compound	space group	case	theory	remark	¹¹⁹Sn isotropic hyperfine parameter [MHz]	anisotropic ¹¹⁹Sn hyperfine coupling constant b (A∥ = a + 2b) [MHz]
rutile SnO2	P42/mnm	Zn on Sn's site, charge +1, spin 3/2, about Cs symmetry, nucleus: Sn with 6 O at 2.01 to 2.15 Å, 2.15 Å from the atom with the most spin, mean of 2 alike	r²SCAN on HSE06 geometries	a lower, rearranged state exists; the isotropic part lacks core polarization	55.9	1.81